DFT results

## MoMg2As2F [P-6m2]
PET-MAD-S 1.6 (machine-learned potential) results
second-order elastic constant C44: 16.73 GPa

## ordered PbTe0.75S0.25 [Cmmm]
PET-OMAD-S (machine-learned potential) results
ΔH_f: -0.22 eV per atom

## Al3AuLa [I4mm]
PBEsol results
N(E) within ~0.2 eV of E_F: 0.255 states/eV per atom

## IrTaBa2O6 [P4/mmm]
PBEsol results
N(E) within ~0.2 eV of E_F: 0.270 states/eV per atom

## In2Te3 (indium(III) telluride), nanosheet
PBE results
remark: doubtful
b lattice parameter: 11.47 Å

## B2 RuTi
r2SCAN results
N(E) within ~0.2 eV of E_F: 0.223 states/eV per atom
average v_F: 7.471 10⁵ m/s

## C14 Os2Hf, uniaxial strain ∥ [11-20]: +0.75%
MACE-MPA-0 (machine-learned potential) results
cell volume per atom: 16.8 A^3/atom

## hcp technetium, +2.4% strain along the [1-100] axis, no transverse cell relaxation
r2SCAN results
N(E) within ~0.2 eV of E_F: 1.002 states/eV per atom
average v_F: 4.934 10⁵ m/s
longitudinal stress in uniaxial tension (+) or compression (−): 11.22 GPa

## Pb2HfTiO6 [R3m]
MACE-MPA-0 (machine-learned potential) results
ΔE relative to Pmm2: 4.52 meV per atom

## NaLiTa2S6 [R3]
PBE results
remark: without LO-TO splitting
highest optical phonon frequency at Γ: 454 1/cm

## CoSbO4 [I-4m2]
SevenNet-l3i5 (machine-learned potential) results
cell volume per atom: 12.4 A^3/atom

## 1T-hafnium diselenide [P-3m1], pressure: 4 GPa
PBE+D3(BJ) results
unit-cell edge length a: 3.642 Å
c lattice constant: 5.801 Å
crystallographic density D_x: 8.386 g/cm^3
average nearest-neighbor distance: 2.642 Å
minimum distance from Se to its nearest neighbors: 2.642 Å
longest Se bond length in the first coordination shell: 2.642 Å
measured: HfSe2 (P-3m1) at ambient pressure: a = 3.747 Å, density 7.46 g/cm³